NH2/NH-terminated amorphous Si3N4 (4.3 NH2/nm², 4.3 NH/nm²), WCl5 adsorbed, lateral cell area: 1.16 nm² by r²SCAN+rVV10 (remark: includes a surface proton's move; one patch of a glass that a learned potential made; the slab has a lower form) => nearest-neighbor distance from the molecule's W to surface N 1.96 Å, nearest-neighbor distance from the molecule's Cl to surface H 2.11 Å, maximum W-Cl bond elongation upon adsorption 8 %, net Bader charge on the adsorbed molecule -0.48 e